Simulation summary

| formula | space group | system | method | remark | result |
|---|---|---|---|---|---|
| ordered GeS₀.₇₅Se₀.₂₅ | Pmm2, No. 25 | - | PET-OMat-S (machine-learned potential) | doubtful: it includes the strain energy of another functional's geometry | formation energy per atom -0.2 eV per atom |
| AlCoTi₂ | I4/mmm, No. 139 | - | EAM (force field) | doubtful: it relaxed to a cell whose proportions differ from the given one's by over 8% | incompressibility 113 GPa |
| W₆Hf₇O₃₀ | P3, No. 143 | - | r²SCAN | - | density 7.972 g/cm3; nearest-neighbor distance averaged over all atoms 1.936 angstrom; a-axis lattice constant 5.418 angstrom; c 23.21 angstrom |
| RuCa₃O₆ | C2/m, No. 12 | on the lattice of Ba3RuO6 | PBEsol+DMFT | - | calculated VBM–CBM gap 0.0 eV |
| Cd2MgWO6 | P21/c | on the lattice of Ca2MgWO6 | r²SCAN | - | photon energy at which the absorption coefficient reaches 10 μm⁻¹ 3.415 eV; R(589 nm) 18.02 %; n(589 nm) 2.475; extinction coefficient κ (λ = 589 nm) 0.000; n(193 nm) 1.614; extinction coefficient κ (λ = 193 nm) 0.791 |
| SrAg2SeTe | P3m1 | - | LDA | - | cell volume per atom 25 Å3/atom |
| SnCd₄O₅ | I4, No. 79 | - | r²SCAN | - | orientationally averaged effective hole mass (harmonic average) 1.280 m0 |
| ordered Mg₀.₂₅Zn₀.₇₅Po | P-43m, No. 215 | - | HSE06 | - | a-axis lattice constant 6.432 angstrom; density 6.591 g/cm3; nearest-neighbor distance averaged over all atoms 2.774 angstrom |
| C₂₂H₃₂Te₄ | P-1, No. 2 | - | PBEsol+D3 | - | CBM effective mass 2.56 m0 |
| GaPd₂S₃ | Cm, No. 8 | - | PBEsol+DMFT | - | maximum dynamically screened moment of a d shell in the paramagnetic state 0.080 μ_B; maximum short-time (τ = 0) d-shell moment 0.867 μ_B; QP mass enhancement 1.096 |
| GaNi₂Mg | Fm-3m, No. 225 | on the lattice of MgPd2Ga | r²SCAN | - | incompressibility 53 GPa |
| Zn₃IrHf₄ | Pmmm, No. 47 | - | HSE06 | - | density of states within about 0.2 eV of the Fermi energy 0.423 states/eV per atom; shear modulus (VRH average) 54.79 GPa; Hill Young's modulus EH 144.9 GPa; polycrystalline Poisson's ratio ν (Hill average) 0.322; longitudinal acoustic velocity (polycrystalline average) 4.037 km s⁻¹; transverse acoustic velocity vT in polycrystalline form 2.067 km s⁻¹ |